DFT results

Compound & Symmetry & Theory & Formation energy [eV/atom] & experiment \\
\hline
Ca2SiSe4 & Pnma & r²SCANh & -1.6 & - \\
trigonal chromium(III) telluride & #163 & DFT-PBE & -0.2 & - \\
tetragonal rhenium tetrafluoride & #136 & r²SCAN+rVV10 & -2.2 & - \\
orthorhombic lutetium borate & #62 & DFT-PBE & -3.0 & - \\
cubic Li2YGe & #225 & DFT (r2SCAN) & -0.4 & - \\
B2 silver chloride & - & DFT (r2SCAN) & -0.5 & AgCl (cubic, Fm-3m): formation enthalpy -127 kJ/mol (298 K) \\
LuCu5S4 & R3m & hybrid DFT (HSE06) & -0.8 & - \\
monoclinic Na2Cu2TiSe4 & #8 & DFT-PBE & -0.9 & - \\
trigonal Th2ZrPt3Sn3 & #156 & DFT (r2SCAN) & -1.1 & - \\
rhombohedral Ta5GeC4 & #160 & DFT (r2SCAN) & -0.6 & - \\
cubic Sc2OsCu & #225 & DFT (r2SCAN) & -0.4 & - \\
orthorhombic K2IrAs2 & #38 & DFT-PBE & -0.3 & - \\